First-principles data

We ran HSE06 on W on Zn's site with added H near the interface of amorphous Al2O3 on amorphous InGaZn4O7 (0.0 Å into the amorphous Al2O3 from interface 1) (remark: one site in one model; the passivant doesn't stay bonded at the defect; its depth differs with its charge) and found that its M_tot (spin) for charge state +1 is 0.00 Bohr magnetons.
We ran HSE06 on a V_In defect in the vicinity of the interface between Al2O3 and the As-terminated (001) surface of In0.5Ga0.5As (5.4 Å into In0.5Ga0.5As from interface 2, lower As-terminated (001) In0.5Ga0.5As against Al2O3, site bonded to 4 As) (remark: one site in one model; the defect moves or rebonds away from this site) and found that its M_tot (spin) for charge state +1 is 0.00 Bohr magnetons and its minimum As–As distance across the vacancy (q = +1) is 2.49 Å.
When a Si vacancy with added 3 H near the interface of nitrided SiO2 on 4H-SiC(11-20) (distance 2.2 Å from interface 1 into 4H-SiC) is calculated with HSE06 (remark: one site in one model; the defect moves or rebonds away from this site; its depth differs with its charge), the M_tot (spin) for charge state +2 is 1 Bohr magnetons and the Hirshfeld spin moment of the C atom carrying the most spin, charge state +2 is 0.50 Bohr magnetons.
When an In vacancy near the interface of HfO2 on an In-terminated InAs(001) surface (0.2 Å deep in InAs from its bottom cation-terminated (001) interface with HfO2 (interface 2), site with 2 As and 3 O nearest neighbors) is calculated with HSE06 (remark: one site in one model; the defect moves or rebonds away from this site), the M_tot (spin) for charge state +1 is 0.00 Bohr magnetons and the shortest O-As distance across the vacancy in charge state +1 is 1.80 Å.